compound	symmetry	method	result
tetragonal MnNi14Cu	P4/mmm, tetragonal	r²SCAN	Cu quadrupolar coupling magnitude 2.77 MHz; highest ν_NQR(Cu) 1.38 MHz
trigonal HfTiSbP	P-3m1, trigonal	r²SCAN	Ti quadrupolar coupling magnitude 4.97 MHz; highest ν_NQR(Ti) 1.06 MHz; EFG Vzz (Sb) -5.43 ×10²¹ V/m²; asymmetry parameter of the electric field gradient at Sb 0.00; Sb quadrupolar coupling magnitude 71.3 MHz; highest ν_NQR(Sb) 21.4 MHz